DFT results

Crystal  Symmetry  Case  Functional  Result
tetragonal InGaAl₂N₄  P4̄2m  Pb_Ga center, 1/4 substitution  PBEsol+D3  calculated max. energy gap near E_F 1.008 eV; calculated ε(lowest unoccupied) − ε(highest occupied) 0.000 eV
tetragonal Zn₄SSeTe₂  P4̄2m  neutral Te_S center, 32-atom supercell, referenced to the pure elements  PBEsol  defect formation enthalpy ΔH_f 0.68 eV